Computed values

- monoclinic SnPtS4 in P2/m: PBE+D3(BJ) lowest optical phonon at the zone centre (negative if imaginary) 101.0 cm⁻¹
- tetragonal Pb3S2Se in I4/mmm, (001) biaxial strain, ε∥ = +1%, ε⊥ = 0: PBEsol energy relative to the unstrained cell 2.433 meV/atom, mean in-plane stress, positive in tension 1.484 GPa
- ZnO in P63/mmc: HSE06@PBE theoretical smallest direct gap 2.376 eV [observed: ZnO (P63mc): band gap = 3.37 eV (300 K)]
- rhombohedral CuCdC2O6 in R-3: PBE net moment 0.1 μB per atom
- LiF in Fm-3m, -0.5% biaxial strain in the (001) plane: HSE06@PBE theoretical smallest direct gap 11.08 eV [observed: unstrained LiF (Fm-3m): band gap = 13.6 eV (direct, at zone centre)]
- cubic perovskite BaVO3: PBE+U density of states within about 0.2 eV of the Fermi level 0.323 states/eV per atom, spin polarisation near the Fermi level 100 %, largest spin moment on one atom 1.188 μB
- Bi2Sr2MgCu2O8 in I4/mmm, at 1.5 GPa: PBE+D3(BJ) volume 14 Å³ per atom
- tetragonal TlGaBi2 in P4/mmm, constrained to the TlInBi2 lattice: PBE density of states within about 0.2 eV of the Fermi level 0.573 states/eV per atom